Simulation summary

Crystal; Symmetry; Case; Method; Electron work function [eV]
BiTeS; C2/m; (110) surface, 12.3 Å film; optPBE-vdW; 4.64
hexagonal HfCoAl intermetallic; P-62m; (10-10) face, 5.9 Å thick layer; HSE06 hybrid DFT; 3.49